crystal & space group & system & method & remark & substitution energy [eV] \\
\hline
KMgH3 & Pm-3m, cubic & Rb on the K site, 1 in every 8 substituted & optB88-vdW & doubtful: it includes the strain energy of another functional's geometry & 0.1 \\
ZrSnSe3Te & P3m1, no. 156 & substitutional indium impurity at the tin site (InSn), 1 in 4 & PBE+D3(BJ) & - & 0.2 \\
GeSi5 & C2/m & Sb substituting for Si (site 2 of 5), 1 in 30 & PET-OMAD-S (machine-learned potential) & - & 0.7 \\
Ge3Si7 & Cm & As substituting for Si (site 6 of 7), 1 in 21 & PW91 & doubtful: it includes the strain energy of another functional's geometry & 0.5 \\